{"compound": "Rh_4 cluster on the hydroxylated (1̄11) surface of monoclinic HfO₂ with 2.3 nm⁻² terminal OH and 2.3 nm⁻² bridging OH", "system": "lowest-energy geometry found, no chemical reaction with the support", "method": "HSE06+D3(BJ)//r²SCAN+rVV10", "remark": "the same calculation in r2SCAN+rVV10 missed its lab check; may include a change of the surface itself; rests on an intact structure that is metastable against reacting with the surface; the flat form isn't level", "Eb/n relative to isolated adatoms (positive = attractive) [eV]": 0.42}
{"compound": "(111)-oriented β-PbF₂ surface", "system": "ligand transfer F* + AlCl(CH3)2 → Cl* + AlF(CH3)2, which hands Cl to a top Pb atom (originally bonded to 7 F), in-plane supercell area: 1.35 nm2", "method": "HSE06-D3(BJ)//r²SCAN+rVV10", "remark": "not checked against measurements; may include a rearrangement of the surface", "overall reaction energy, separated reactants to separated products [eV]": -0.41}